ZrNbCN in Pmma / HSE06 / N(E) within ~0.4 eV of EF 0.206 states/eV per atom
CeCuSi in No. 194 / PBEsol / speed of sound (shear waves, polycrystal) 2.790 km/s / Debye characteristic temperature from elastic data 346.0 K
TaCoIr in Pmma, 2 + 2 superlattice / r2SCAN / theoretical density 17.12 g cm⁻³ / ⟨dNN⟩ 2.591 Å / length of lattice vector a 11.82 Å / lattice parameter b 3.759 Å / c 7.545 Å / mean separation ⟨d⟩ between iridium and its 12 closest neighbors 2.732 Å
Sc2AgCu in Cmcm / PBEsol / volume 18.0 Å^3/atom
ordered Ta0.5Nb0.5S2 in No. 160, (2,2) superlattice / HSE06+D3(BJ) / calculated band gap 0.00 eV
Rh4Co2Al3Pt3 in Cmmm, 2 + 2 superlattice / SevenNet-l3i5 (machine-learned potential) / volume 13.9 Å^3/atom
RuWO4 in No. 113, (2,2) superlattice / r2SCAN / volume 10.9 Å^3/atom
BaPt2BiSb in No. 11 / mBEEF / calculated band gap 0.00 eV
BaSrGaNbO6 in No. 216, (1,1) superlattice / HSE06 / mh* (harmonic average over directions) 1.217 m0
Co4Rh in No. 87 / MS-B86bl / net magnetization 1.65 μB/atom
nickel(II) telluride (NiTe), atomically thin sheet / rVV10 / formation energy per atom 0.02 eV atom⁻¹
Zr2Ti2IrCu in No. 25, (2,2) superlattice / MACE-MPA-0 (machine-learned potential) / bulk modulus B 128 GPa
Fe2Pd3Au in No. 65 / PBEsol / formation energy per atom -0.04 eV atom⁻¹
InSb2Se, atomically thin sheet, bilayer, parallel stacking, Sb over Se / HSE06+D3(BJ) / N(E) within ~0.2 eV of EF 0.390 states/eV per atom
Sr2RuNbO6 in Fm-3m / PBEsol / formation energy per atom -2.56 eV atom⁻¹
TaNbRu2Co2Al2 in No. 115, (1,1) superlattice / optB88-vdW (remark: doubtful: it includes the strain energy of another functional's geometry) / formation energy per atom -0.50 eV atom⁻¹
ZrTiSe2H2Br2 in No. 160, (2,2) superlattice / rev-vdW-DF2 / formation energy per atom -1.13 eV atom⁻¹
ordered YSi1.5Ge1.5 in No. 38, (1,1) superlattice / vdW-DF / N(E) within ~0.4 eV of EF 0.328 states/eV per atom
LaBrClI in No. 6, (1,1) superlattice / PBEsol / volume 30.7 Å^3/atom
CrFeIr6 in No. 51, (2,2) superlattice / PBEsol (remark: not the ground state) / volume 13.5 Å^3/atom
NaAlTe2 in P-3m1 / MACE-MPA-0 (machine-learned potential) / volume 27.2 Å^3/atom
BaSr2Mg in P4mm / r2SCAN / N(E) within ~0.4 eV of EF 1.121 states/eV per atom / G_VRH 8.87 GPa / Hill Young's modulus EH 21.85 GPa / C11 24.86 GPa / C12 5.28 GPa / C13 10.81 GPa
Ru2NiPt8Au in No. 25, (1,1) superlattice / r2SCAN (remark: doubtful) / formation energy per atom 0.06 eV atom⁻¹
Zr2TiSnS2Se6 in Cm, 1 + 1 superlattice / HISS / calculated band gap 0.85 eV